{"compound": "BeCl2 (beryllium chloride)", "space_group": "#152", "method": "PBE", "density [g/cm³]": 2.022, "mean distance to the nearest neighbour [Å]": 2.044, "lattice constant a [Å]": 5.862, "lattice constant c [Å]": 6.615, "mean distance from the Cl site to its 2 nearest neighbours [Å]": 2.052, "experimental value": "BeCl2 (phase not stated): density = 1.899 g/cm³ (298 K)"}
{"compound": "LaNi2Si", "space_group": "R-3m", "system": "+2.25% shear strain between [0001] and [11-20]", "method": "r2SCAN", "density of states within about 0.2 eV of the Fermi level [states/eV per atom]": 0.608, "mean Fermi velocity [10⁵ m/s]": 4.586, "energy relative to the unstrained cell [meV/atom]": 0.254, "shear stress [GPa]": 0.232}
{"compound": "Zn3HgSe2Te2", "space_group": "#25", "system": "uniaxially strained by +1.5% along [100]", "method": "Stillinger-Weber (force field)", "lowest optical phonon at the zone centre (negative if imaginary) [cm⁻¹]": 52.30}
{"compound": "C2Si3", "space_group": "#8", "system": "uniaxially strained by -2.4% along [100]", "method": "Tersoff (force field)", "energy relative to the unstrained cell [meV/atom]": 10.44, "uniaxial stress, positive in tension [GPa]": -11.60}